formula & space group & functional & remark & highest-frequency Γ mode without LO–TO splitting [cm⁻¹] \\
\hline
Ca$_{2}$SbCl & P3m1 & PET-MAD-S 1.6 (machine-learned potential) & without LO-TO splitting & 239 \\
Al2B2As3Sb & Cm & GGA-PBEsol & without LO-TO splitting & 613 \\
Al$_{2}$AsSb & R3m & PET-MAD-S 1.6+D3(BJ) (machine-learned potential) & without LO-TO splitting & 358 \\
tantalum molybdenum silicide Ta$_{2}$MoSi$_{6}$ & C222 & GGA-PBEsol & without LO-TO splitting & 426 \\
Pt$_{2}$GeSi & Pmn2$_{1}$ & PET-OMAD-S (machine-learned potential) & without LO-TO splitting & 393 \\
AgSc$_2$NaO$_4$ & C2/m, no. 12 & GGA-PBEsol & without LO-TO splitting & 538 \\
CrGeTe$_{2}$ & P$\bar{3}$m1 & GGA-PBE & without LO-TO splitting & 169 \\
indium lead telluride InPbTe$_{2}$ & R$\bar{3}$m & PET-OMAD-S (machine-learned potential) & without LO-TO splitting & 112 \\
InGaAlAs3 & P3m1 & GGA-PBEsol & without LO-TO splitting & 359 \\
potassium sodium chloride K$_{3}$Na$_{2}$Cl$_{5}$ & Immm & PET-OMat-S+D3(BJ) (machine-learned potential) & without LO-TO splitting & 208 \\
GaAlNP & P3m1 & GGA-PBEsol & without LO-TO splitting & 663 \\
In$_{5}$As$_{4}$Sb & I$\bar{4}$m2 & MACE-MPA-0 (machine-learned potential) & without LO-TO splitting & 207 \\
Y2Sc3N5 & Immm & PET-MAD-S 1.6 (machine-learned potential) & without LO-TO splitting & 624 \\
TlBiSeTe & R3m & GGA-PBEsol & without LO-TO splitting & 124 \\
Ga$_{3}$Al$_{2}$As$_{4}$Sb & Imm2 & GGA-PBE & without LO-TO splitting & 360 \\
InGa2Al2P5 & R3m & PET-OMat-S+D3(BJ) (machine-learned potential) & without LO-TO splitting & 469 \\
Ge2CO2 & I-4m2 & PBE+D3 & without LO-TO splitting & 769 \\
Ti$_{2}$AgCu intermetallic & P4mm & EAM (force field) & doubtful: it relaxed to a cell whose proportions differ from the given one's by over 8%; without LO-TO splitting & 264 \\
AlNbAs$_{2}$Br$_{2}$ & Pm & PET-MAD-S 1.6+D3(BJ) (machine-learned potential) & without LO-TO splitting & 320 \\
TiSiO$_{4}$ & Cmmm & GGA-PBE & without LO-TO splitting & 832 \\
Ti$_{2}$HfCN$_{2}$ & I4/mmm & PET-OMAD-S (machine-learned potential) & without LO-TO splitting & 668 \\
Zn$_{2}$AsI & P3m1 & PET-MAD-S 1.6 (machine-learned potential) & without LO-TO splitting & 266 \\
InGaBi$_{2}$ intermetallic & P4$_{2}$/nmc & SevenNet-l3i5 (machine-learned potential) & without LO-TO splitting & 114 \\
BiSbSe$_{3}$ & R3m & MACE-MPA-0+D3(BJ) (machine-learned potential) & without LO-TO splitting & 202 \\